Computed values

With r2SCAN, we obtain for Ag3BiS6Y2 in #12 a V/N of 22 Å³/atom.
With r2SCAN, we obtain for the Mössbauer signal from 119Sn nuclei in AlSn3Sr in #12 an average isomer shift relative to CaSnO3 or SnO2 of 2.37 mm/s.
Calculations on Br6Cs2RbV in #225 with r2SCAN+U+rVV10 yield an effective density of states in the valence band at 300 K of 4.7e+20 cm^-3, a spacing between the uppermost valence band and the next one of like spin of 0.01 eV and an energy distance to the opposite-spin VBM of 0.31 eV.
Calculations on Au3SrZn2 in #191 with r2SCAN yield an average interband ε₂ between 800 and 2500 nm of 36.
Calculations on CaGaRh in #62 with r2SCAN yield a mean Bader charge on calcium atoms of 1.35 e, a mean Bader charge on rhodium atoms of -1.24 e and a mean Bader charge on gallium atoms of -0.10 e.
Calculations on YZnF5 in C2/c with r2SCAN yield an n-type DOS effective mass of 0.59 m_0, a conduction band effective density of states N_c at 300 K of 1.1e+19 cm^-3, a ΔE to next CB of 1.75 eV, a hole mass of 1.7 m_0, a m*_DOS,h of 5.3 m_0 and an effective density of states in the valence band at 300 K of 3e+20 cm^-3.
With r2SCAN, we obtain for YBiO3 in R-3 an electron band mass of 0.74 m_0.
With r2SCAN, we obtain for FePd6Rh in #123 a ΔH_f of 0.0 eV atom⁻¹.
Calculations on Cl2Fe2O3Te in #11 with r2SCAN+U+rVV10 yield a size of the spin moment per iron atom with spin-orbit interaction included of 3.39 Bohr magnetons.
With r2SCAN, we obtain for Fe2MnV in #216 an average Bader volume of V of 10.6 Å^3, an average Bader volume of Mn of 12.6 Å^3 and an average Bader volume of Fe of 13.0 Å^3.
Calculations on As2O6TiZn in #8 with r2SCAN shifted to the HSE06 gap yield a static refractive index n(0) of 2.02, a clamped-ion dielectric permittivity ε(∞) of 4.06, a refractive index at 589 nm of 2.07, an optical anisotropy Δn in the long-wavelength limit of 0.159, a birefringence at a wavelength of 589 nm of 0.187 and an Abbe number V_d of 24.
Calculations on CTaV in #156 with r2SCAN yield a (ρλ)_max (worst transport axis) of 24.5 ×10⁻¹⁶ Ω m².